{"compound": "Al2Mn2Y", "space_group": "I4/mmm", "method": "r²SCAN", "remark": "not the ground state", "net spin moment [Bohr magnetons per atom]": 1.41}
{"compound": "ZnSnEu3Te5", "space_group": "R3m", "system": "+1.5% biaxial strain in the (0001) plane", "method": "r²SCAN", "net spin moment [Bohr magnetons per atom]": 2.10}
{"compound": "CdO", "space_group": "Fm-3m", "system": "+1.6% biaxial strain in the (001) plane", "method": "SevenNet-l3i5 (machine-learned potential)", "E(ε) − E(0) [meV per atom]": 3.350, "mean in-plane stress σ∥ (positive = tensile) [GPa]": 2.354}
{"compound": "GeSc2Se2Te2", "space_group": "R-3m", "method": "r²SCAN", "volume per atom [A^3/atom]": 30.0}
{"compound": "CoTi3Hf3Sb2", "space_group": "P-62m", "method": "PET-OMat-S (machine-learned potential)", "formation energy from the elements [eV atom⁻¹]": -0.41}
{"compound": "ordered Hg0.4Mg0.6Se0.6Te0.4", "space_group": "Cm", "method": "r²SCAN", "formation energy from the elements [eV atom⁻¹]": -0.85}
{"compound": "Pb2Sn4ZnCdTe8", "space_group": "Fmmm", "method": "PBEsol", "calculated band-gap energy [eV]": 0.00}
{"compound": "MnP-type palladium monosilicide", "space_group": "Pnma", "system": "+1.5% uniaxial strain along [010]", "method": "mTASK", "density of states within about 0.2 eV of the Fermi energy [states/eV per atom]": 0.201}
{"compound": "TaScN2O", "space_group": "P4mm", "method": "LDA", "remark": "without LO-TO splitting", "top zone-centre optical mode [cm⁻¹]": 743}
{"compound": "Pd9CoFe2", "space_group": "P4/mmm", "method": "PBEsol+DMFT", "largest local d moment surviving at long times in the paramagnet [μB]": 2.978, "maximum instantaneous local moment of a d shell [μB]": 3.088}
{"compound": "Ti2PdFe", "space_group": "P4/mmm", "method": "PBEsol+SOC", "density of states within about 0.2 eV of the Fermi energy [states/eV per atom]": 1.049, "largest single-site spin moment (m_max) [μB]": 0.979, "magnitude of the largest atomic orbital magnetic moment [μB]": 0.020}
{"compound": "HfNi5As", "space_group": "P4/mmm", "method": "SevenNet-0 (machine-learned potential)", "volume per atom [A^3/atom]": 13.2}